Computed values

defect chalcopyrite HgAl₂S₄ | AFQMC on the volume (against r²SCAN) | AFQMC volume correction: -2.4 %